Simulation summary

## tantalum nitride (space group P$\bar{6}$m2), WC structure, sheared on (0001) along [1$\bar{1}$00] with a constant superimposed hydrostatic tensile stress of 2 GPa, otherwise relaxed, stress and strain measured from the prestressed state
r2SCAN results
min. Ta-N distance at max. stress (neighbors defined at zero strain): 2.12 Å
maximum Ta–N bond length at peak stress (bonds as defined in the unstrained crystal): 2.54 Å

## gaseous Ta(NtBu)(NEt2)3⁻, doublet, anion of: (tert-butylimido)tris(diethylamido)tantalum (TBTDET)
ωB97X-D3(BJ) results
remark: the ion is at best metastable
shortest Ta–N bond length (central atom to ligand): 1.825 Å
max. central atom-ligand distance d(Ta-N): 2.105 Å
minimum N-Ta-N angle: 89 °
∠(N–Ta–N)_max: 127 °

## gaseous Ta(NEt)(NH2)3
PBE0-D3(BJ) results
min. d(Ta-N) (central atom–ligand): 1.762 Å
upper end of the range of central Ta to ligand N distances: 1.991 Å
IAO atomic charge at the Ta centre: 1.47 e
q$_{Bader}$(Ta), central atom: 2.61 e

## gaseous Ta(NtBu)(NEtMe)⁻, doublet, anion of: (tert-butylimido)(ethylmethylamido)tantalum
ωB97X-D3(BJ) results
shortest Ta–N bond length (central atom to ligand): 1.801 Å
max. central atom-ligand distance d(Ta-N): 2.060 Å
angle between two Ta–N bonds: 135 °

## gaseous Ta(NtBu)(NEtMe)3, name: (tert-butylimido)tris(ethylmethylamido)tantalum (TBTEMT)
ωB97X-D3(BJ) results
shortest Ta–N bond length (central atom to ligand): 1.777 Å
max. central atom-ligand distance d(Ta-N): 2.025 Å
minimum N-Ta-N angle: 107 °
∠(N–Ta–N)_max: 114 °

## gaseous Ta(NtBu)(NEt2)2⁺, singlet, rearranged, cation of: (tert-butylimido)bis(diethylamido)tantalum
ωB97X-D3(BJ) results
minimum interatomic separation between Ta and N: 1.752 Å